LDA+U gives ScInGaCrO6 (R3) (remark: doubtful: it includes the strain energy of another functional's geometry) a mixing energy relative to ScIn₂CrO₆ and ScGa₂CrO₆ in the R3 structure of -0.166 meV atom⁻¹.